rMS-RPBEl gives Ba2Ga3Al4Ge in P-4m2 ((001) biaxial strain, ε_∥ = +4.5%, ε_⊥ = 0) a density of electronic states g(E) within roughly 0.2 eV on either side of the Fermi level of 0.288 states/eV per atom.
PBEsol+D3(BJ) predicts that MgBeZn2Te4 in P3m1 has a CBM effective mass of 0.13 m_0.